Simulation summary

According to DFT (r2SCAN), a Ga atom (with a share of the trapped electrons; neighbours O at 1.89, 1.92, 1.95 and 1.96 Å; nearest metal In at 2.62 Å; 1.95 Å from the defect) at an O vacancy (charge 0; the missing O was bonded to 2 In and 2 Ga; nearest metals In at 1.6 Å, Ga at 2.0 Å, Ga at 2.4 Å, In at 2.6 Å and Zn at 2.9 Å) in amorphous-phase InGaZnO4 (remark: not checked against measurements; a learned potential made the glass; with the core hole its sign may differ) has an initial-state Ga 1s core-level binding energy shift relative to the Ga average in the defect-free film of 0.28 eV and an initial-state contribution to the Ga 1s binding energy shift, referenced to the same atom with no defect present of 0.39 eV.